crystal	functional	remark	result
loss of the cyclo-CH2CHCHCHCHCH ligand from Ru(cyclo-CH2CHCHCHCHCH)(CO)3* to the Ru(0001) surface, leaving Ru(CO)3*	harmonic transition-state theory on optB88-vdW//rev-vdW-DF2	the same calculation in rev-vdW-DF2 missed its lab check on barriers; the saddle is mainly another motion than the bond's breaking	log10(k_1/s⁻¹), forward step, T = 200 °C 13.0; log10(k_1/s⁻¹), forward step, T = 300 °C 13.1; log10(k_1/s⁻¹), forward step, T = 400 °C 13.1; log10 of the reverse rate constant in s⁻¹ at 300 °C, per site at unit coverages 3.9
reaction MoI4* + SiCl3* → MoI3* + SiCl3I* on the Si-terminated tetragonal MoSi2(112) surface	harmonic transition-state theory on RPBE//rev-vdW-DF2	the surface itself rearranges; only an estimate, as no saddle converged	log10 of the forward reaction rate per site in s⁻¹ at unit coverages and 200 °C -4.0; log10 of the forward reaction rate per site in s⁻¹ at unit coverages and 300 °C -1.1; log10 of the forward reaction rate per site in s⁻¹ at unit coverages and 400 °C 0.9; log10 of the reverse rate constant in s⁻¹ at 300 °C, per site at unit coverages -6.1
CH_ads + O_ads → OH_ads + C_ads on the (111) surface of copper	harmonic transition-state theory on r²SCAN+rVV10//rev-vdW-DF2	the same calculation in rev-vdW-DF2 missed its lab check on barriers	log10 of the forward reaction rate per site in s⁻¹ at unit coverages and 200 °C -4.9; log10 of the forward reaction rate per site in s⁻¹ at unit coverages and 300 °C -1.7; log10 of the forward reaction rate per site in s⁻¹ at unit coverages and 400 °C 0.6; log10 of the reverse rate constant in s⁻¹ at 300 °C, per site at unit coverages 3.7
CH3NCH2* → CH3NCH* + H* on Ru/Si-terminated RuSi(110) with the CsCl structure	harmonic transition-state theory on r²SCAN+rVV10//rev-vdW-DF2	the same calculation in rev-vdW-DF2 missed its lab check on barriers	log10(k_1/s⁻¹), forward step, T = 200 °C 8.2; log10(k_1/s⁻¹), forward step, T = 300 °C 9.2; log10(k_1/s⁻¹), forward step, T = 400 °C 9.9; log10 of the reverse rate constant in s⁻¹ at 300 °C, per site at unit coverages 8.1; log10 of the reaction probability per gas-surface collision at 300 °C 0.0
reaction Rh(CO)* → Rh* + CO* on Si-terminated MnP-type RhSi(011) (axes b < a < c)	harmonic transition-state theory on rev-vdW-DF2	this method missed its lab check on barriers	log10(k_1/s⁻¹), forward step, T = 200 °C -0.5; log10(k_1/s⁻¹), forward step, T = 300 °C 1.8; log10(k_1/s⁻¹), forward step, T = 400 °C 3.4; log10 of the reverse rate constant in s⁻¹ at 300 °C, per site at unit coverages 9.6
elementary step CH3N(C)CH3* + * → CH3N(C)CH2* + H* on Rh(111)	harmonic transition-state theory on rev-vdW-DF2	this method missed its lab check on barriers	log10(k_1/s⁻¹), forward step, T = 200 °C 1.3; log10(k_1/s⁻¹), forward step, T = 300 °C 3.2; log10(k_1/s⁻¹), forward step, T = 400 °C 4.6; log10 of the reverse rate constant in s⁻¹ at 300 °C, per site at unit coverages 6.9
Al(CH3)2BrCl* dissociation to Al(CH3)2Br* + Cl* on the Al3Sc(111) surface exposing both Al and Sc	harmonic transition-state theory on optB88-vdW//rev-vdW-DF2	the same calculation in rev-vdW-DF2 missed its lab check on barriers	log10(k_1/s⁻¹), forward step, T = 200 °C 10.3; log10(k_1/s⁻¹), forward step, T = 300 °C 10.6; log10(k_1/s⁻¹), forward step, T = 400 °C 10.9; log10 of the reverse rate constant in s⁻¹ at 300 °C, per site at unit coverages 8.6
dissociation of adsorbed cyclo[C(CH2CH3)(O)CHCHCHCHCH] into cyclo[C(CH2CH3)(O)CCHCHCHCH]* and H* on Mo(321)	harmonic transition-state theory on optB88-vdW//rev-vdW-DF2	the same calculation in rev-vdW-DF2 missed its lab check on barriers	log10(k_1/s⁻¹), forward step, T = 200 °C 4.8; log10(k_1/s⁻¹), forward step, T = 300 °C 6.3; log10(k_1/s⁻¹), forward step, T = 400 °C 7.3; log10 of the reverse rate constant in s⁻¹ at 300 °C, per site at unit coverages 3.5
bond scission in adsorbed SiCl2I2 yielding SiCl2I* + I* on the Si/Ti-terminated (131) plane of the C54 polymorph of TiSi2 (Miller indices for a < b < c)	harmonic transition-state theory on r²SCAN+rVV10//rev-vdW-DF2	the same calculation in rev-vdW-DF2 missed its lab check on barriers; an adsorbate has partly split; it probably has a faster way to split	log10(k_1/s⁻¹), forward step, T = 200 °C 12.2; log10(k_1/s⁻¹), forward step, T = 300 °C 12.2; log10(k_1/s⁻¹), forward step, T = 400 °C 12.2
SiCl3I* dissociation to SiCl2I* + Cl* on the NiSi(111) surface exposing both Ni and Si	harmonic transition-state theory on optB88-vdW//rev-vdW-DF2	the same calculation in rev-vdW-DF2 missed its lab check on barriers	log10(k_1/s⁻¹), forward step, T = 200 °C 6.2; log10(k_1/s⁻¹), forward step, T = 300 °C 7.5; log10(k_1/s⁻¹), forward step, T = 400 °C 8.4; log10 of the reverse rate constant in s⁻¹ at 300 °C, per site at unit coverages -6.5; log10 of the reaction probability per gas-surface collision at 300 °C -3.8
elementary step CHCHCHCHCO* + * → CCHCHCHCO* + H* on Co(0001)	harmonic transition-state theory on r²SCAN+rVV10//rev-vdW-DF2	the same calculation in rev-vdW-DF2 missed its lab check on barriers	log10(k_1/s⁻¹), forward step, T = 200 °C 8.3; log10(k_1/s⁻¹), forward step, T = 300 °C 9.2; log10(k_1/s⁻¹), forward step, T = 400 °C 9.9
splitting of chemisorbed SiCl3F into adsorbed SiCl2F and a chlorine adatom on Si-terminated CoSi2(111)	harmonic transition-state theory on optB88-vdW//rev-vdW-DF2	the same calculation in rev-vdW-DF2 missed its lab check on barriers	log10(k_1/s⁻¹), forward step, T = 200 °C 0.0; log10(k_1/s⁻¹), forward step, T = 300 °C 2.2; log10(k_1/s⁻¹), forward step, T = 400 °C 3.7; log10 of the reverse rate constant in s⁻¹ at 300 °C, per site at unit coverages -3.2; log10 of the reaction probability per gas-surface collision at 300 °C -10.0